Crystal & Space group & System & Method & Remark & Result & experiment \\
\hline
Sc$_{2}$S$_{2}$Se & Immm & (1 0 0)-oriented surface, film thickness 3.7 Å & rev-vdW-DF2 & - & IP 5.82 eV & - \\
Ir$_{7}$Pt & Fm-3m & neutral vacant Ir site (next to 12 Ir), Ir-rich case, periodic cell with 32 atoms & r²SCAN+SOC & - & defect formation enthalpy ΔH$_{f}$ 1.85 eV & - \\
Ca$_{2}$TiNi$_{3}$As$_{4}$ & C222 & P at the As position (site 2 of 3), 1-in-12 replacement & SevenNet-l3i5 (machine-learned potential) & - & substitutional energy -0.41 eV & - \\
CaIr$_{2}$O$_{6}$ & P-31m & (11-20)-oriented surface, film thickness 7.9 Å & DFT (PBEsol) & doubtful & workfunction 5.73 eV & - \\
W2B & I4/mcm & - & DFT (PBEsol) & - & formation energy from the elements -0.31 eV atom⁻¹ & formation enthalpy -65.3 kJ/mol (tetragonal C16 CuAl2-type, 298 K) \\
BaPt$_{2}$Al$_{2}$ & I4/mmm & - & DFT (PBEsol) & without LO-TO splitting & top zone-centre optical mode 297 1/cm & - \\
Mg5ZnGa6 & Immm & - & r2SCAN meta-GGA & - & V/N 18.0 Å³/atom & - \\
Ba$_{2}$CdB$_{2}$O$_{6}$ & C2/m & - & mBEEF & - & calculated band gap E$_{g}$ 4.09 eV & - \\